Within r²SCAN, Mg₂Sc₂Ti [I4/mmm, #139] (+0.75% shear strain between [001] and [110]) is found to have an average nearest-neighbor distance of 3.045 angstrom, a shortest center-to-vertex distance in the Ti coordination polyhedron of 3.017 angstrom and a maximum distance from Ti to its first-shell neighbors of 3.199 angstrom.

Li₇Cu [Fmmm, #69] (on the lattice of Au7Cu) was studied in r²SCAN, where its average nearest-neighbor distance equals 2.692 angstrom and its mean distance between the lithium site and the 12 closest atoms equals 2.893 angstrom.

ordered Cd₀.₆Zn₀.₄Se₀.₄Te₀.₆ [R3m, #160] (+6.75% shear strain between [1-100] and [0001]) was studied in r²SCAN, where its average nearest-neighbor distance equals 2.629 angstrom, its shortest center-to-vertex distance in the Zn coordination polyhedron equals 2.455 angstrom and its maximum distance from Zn to its first-shell neighbors equals 2.694 angstrom.

ZrPt6Ag [P4/mmm] (+2.4% biaxial strain in the (001) plane, other dimensions held) was studied in r²SCAN, where its average nearest-neighbor distance equals 2.853 angstrom, its shortest center-to-vertex distance in the Pt coordination polyhedron equals 2.844 angstrom and its maximum distance from Pt to its first-shell neighbors equals 2.896 angstrom.

MgRh₅P [P4/mmm, #123] (on the lattice of MgPt5P) was studied in r²SCAN, where its average nearest-neighbor distance equals 2.507 angstrom and its mean radius of the first coordination shell around the rhodium site equals 2.657 angstrom.

Within r²SCAN, BaRh₃Sn₂ [P6/mmm, #191] (-3% biaxial strain in the (11-20) plane, other dimensions held) is found to have an average nearest-neighbor distance of 2.716 angstrom, a shortest center-to-vertex distance in the Ba coordination polyhedron of 3.398 angstrom and a maximum distance from Ba to its first-shell neighbors of 3.845 angstrom.

Cu3Mo13 [Amm2] (+2.25% shear strain between [100] and [001]) was studied in r²SCAN, where its average nearest-neighbor distance equals 2.627 angstrom, its shortest center-to-vertex distance in the Mo coordination polyhedron equals 2.640 angstrom and its maximum distance from Mo to its first-shell neighbors equals 3.177 angstrom.

Within r²SCAN, AgCd2GaS4 [Pmn21] (-4.5% biaxial strain in the (001) plane, other dimensions held) is found to have an average nearest-neighbor distance of 2.317 angstrom, a shortest center-to-vertex distance in the S coordination polyhedron of 2.232 angstrom and a maximum distance from S to its first-shell neighbors of 2.494 angstrom.

VCo₃Pd₂ [C2/m, #12] (on the lattice of VCo3Ni2) was studied in GGA-PBEsol, where its average nearest-neighbor distance equals 2.427 angstrom and its mean distance between the palladium site and the 12 closest atoms equals 2.467 angstrom.

Within r²SCAN, YLu₂Au₃ [P4/mmm, #123] (on the lattice of YSc2Au3) is found to have an average nearest-neighbor distance of 2.973 angstrom and a mean distance between the lutetium site and the 14 closest atoms of 3.173 angstrom.

LaIn₃ [Pm3̄m, #221] (on the lattice of CaIn3) was studied in GGA-PBEsol, where its average nearest-neighbor distance equals 3.277 angstrom and its mean distance between the lanthanum site and the 12 closest atoms equals 3.277 angstrom.

Within r²SCAN+D3(BJ), Sb₃Se₄ [R3̄m, #166] (-3.6% uniaxial strain along [11-20], other dimensions held) is found to have an average nearest-neighbor distance of 2.777 angstrom, a shortest center-to-vertex distance in the Sb coordination polyhedron of 2.716 angstrom and a maximum distance from Sb to its first-shell neighbors of 3.063 angstrom.

Within r²SCAN, BaLa₂N₂ [I4/mmm, #139] (on the lattice of BaY2N2) is found to have an average nearest-neighbor distance of 2.632 angstrom and a mean distance between the lanthanum site and the 4 closest atoms of 2.383 angstrom.

Within r²SCAN, MnSi₆ [Cmcm, #63] (on the lattice of MnAl6) is found to have an average nearest-neighbor distance of 2.538 angstrom and a mean distance between the silicon site and the 11 closest atoms of 2.753 angstrom.

Within r²SCAN, Ag₆SbPSe₆ [R3, #146] (on the lattice of Ag6SbPS6) is found to have an average nearest-neighbor distance of 2.467 angstrom and a mean distance between the selenium site and the 4 closest atoms of 2.604 angstrom.

Within GGA-PBEsol, CsMnBr₃ [P6₃/mmc, #194] (+2% biaxial strain in the (0001) plane, other dimensions held) (remark: not the ground state) is found to have an average nearest-neighbor distance of 2.897 angstrom, a shortest center-to-vertex distance in the Mn coordination polyhedron of 2.659 angstrom and a maximum distance from Mn to its first-shell neighbors of 2.659 angstrom.

Within r²SCAN+D3(BJ), C₄H₁₂Br₂CuN₂₀ [P4nc, #104] (on the lattice of C4H12Cl2CuN20) is found to have an average nearest-neighbor distance of 1.234 angstrom and a mean radius of the first coordination shell around the bromine site of 2.551 angstrom.

Gd3Pt2AuIn3 [P-62m] (on the lattice of La3Pt2AuIn3) was studied in GGA-PBEsol, where its average nearest-neighbor distance equals 2.958 angstrom and its mean distance between the gadolinium site and the 11 closest atoms equals 3.275 angstrom.

Zn3PbTe4 [P-43m] (on the lattice of Cd3PbTe4) was studied in GGA-PBEsol, where its average nearest-neighbor distance equals 2.859 angstrom and its mean distance between the zinc site and the 4 closest atoms equals 2.816 angstrom.

2H-WSe₂ (+1.12% shear strain between [1-100] and [11-20]) was studied in r²SCAN+rVV10, where its average nearest-neighbor distance equals 2.530 angstrom, its shortest center-to-vertex distance in the W coordination polyhedron equals 2.530 angstrom and its maximum distance from W to its first-shell neighbors equals 2.539 angstrom.

Ir₃TiAl₄ [P2/m, #10] (on the lattice of Ir3CuAl4) was studied in r²SCAN, where its average nearest-neighbor distance equals 2.579 angstrom and its mean distance between the titanium site and the 12 closest atoms equals 2.699 angstrom.

Mg₄NiPdGe₂ [P6̄m2, #187] (on the lattice of Mg4PtPdGe2) was studied in r²SCAN, where its average nearest-neighbor distance equals 2.658 angstrom and its mean distance between the nickel site and the 11 closest atoms equals 2.772 angstrom.

Within r²SCAN, Zn2In2As2SeS [Pm] (+3.38% shear strain between [100] and [010]) is found to have an average nearest-neighbor distance of 2.479 angstrom, a shortest center-to-vertex distance in the Zn coordination polyhedron of 2.420 angstrom and a maximum distance from Zn to its first-shell neighbors of 2.584 angstrom.

Within HSE06, BaSiO3 [R-3m] (+1.5% biaxial strain in the (0001) plane, other dimensions held) is found to have an average nearest-neighbor distance of 2.017 angstrom, a shortest center-to-vertex distance in the O coordination polyhedron of 1.789 angstrom and a maximum distance from O to its first-shell neighbors of 1.876 angstrom.